First-principles data

formula  space group  system  theory  remark  result
TiVO4  Pnc2  -3.6% biaxial strain in the (100) plane  MACE-MPA-0 (machine-learned potential)  -  E(ε) − E(0) 27.18 meV per atom; mean in-plane stress σ∥ (positive = tensile) -12.01 GPa
Ti3VSi4  Pmmm  +3% biaxial strain in the (010) plane  DFT (PBE)  -  E(ε) − E(0) 15.60 meV per atom; mean in-plane stress σ∥ (positive = tensile) 4.832 GPa
Ga3AlN4  P3m1  +1% biaxial strain in the (0001) plane  DFT (PBEsol)  -  E(ε) − E(0) 2.956 meV per atom; mean in-plane stress σ∥ (positive = tensile) 4.188 GPa
awaruite (Ni3Fe)  -  -0.5% uniaxial strain along [001]  MACE-MPA-0 (machine-learned potential)  -  E(ε) − E(0) 0.168 meV per atom; σ (uniaxial, tension positive) -0.960 GPa
MoCo2Al  Fm-3m  +1.5% uniaxial strain along [001]  EAM (force field)  -  E(ε) − E(0) 0.264 meV per atom; σ (uniaxial, tension positive) 0.385 GPa
Ni3Ag2CuSn2  Pm  +1% biaxial strain in the (010) plane  MACE-MPA-0 (machine-learned potential)  -  E(ε) − E(0) 1.457 meV per atom; mean in-plane stress σ∥ (positive = tensile) 1.488 GPa
BaPbZr2O6  Pmm2  +3% biaxial strain in the (001) plane  LAK  -  E(ε) − E(0) 20.85 meV per atom; mean in-plane stress σ∥ (positive = tensile) 7.373 GPa
LaSi2NbO8  I-4m2  +2.4% biaxial strain in the (100) plane  DFT (PBEsol)  -  E(ε) − E(0) 17.45 meV per atom; mean in-plane stress σ∥ (positive = tensile) 9.691 GPa
Hf3TiO8  Immm  +0.75% biaxial strain in the (001) plane  PET-OMAD-S (machine-learned potential)  -  E(ε) − E(0) 2.375 meV per atom; mean in-plane stress σ∥ (positive = tensile) 4.222 GPa
IrCu3Al8  C222  +1% biaxial strain in the (001) plane  DFT (PBE)  doubtful  E(ε) − E(0) 1.765 meV per atom
NaSb  P2_1/c  +1.5% uniaxial strain along [100]  PET-OMat-S (machine-learned potential)  -  E(ε) − E(0) 0.334 meV per atom; σ (uniaxial, tension positive) 0.137 GPa
Pt3NiCu8  Pmmm  +1.5% uniaxial strain along [100], other dimensions held  EAM (force field)  -  E(ε) − E(0) 1.619 meV per atom; σ (uniaxial, tension positive) 2.857 GPa